Calculated properties

crystal & symmetry & functional & lowest ω$_{opt}$(Γ) (< 0 if imaginary) [cm⁻¹] \\
\hline
ZrIr$_{4}$In & F-43m, no. 216 & PET-OMat-S (machine-learned potential) & -91.47 \\